Simulation summary

DFT-HSE06 run on corundum (aluminum oxide), chlorine–vacancy complex (Cl_{O}–V_{O}), charge 0, spin 1/2, about C1 symmetry finished: total spin-up minus spin-down population of the Al atoms = 0.70 electrons, total spin-up minus spin-down population of the Cl atoms = 0.02 electrons, total spin-up minus spin-down population of the O atoms = 0.28 electrons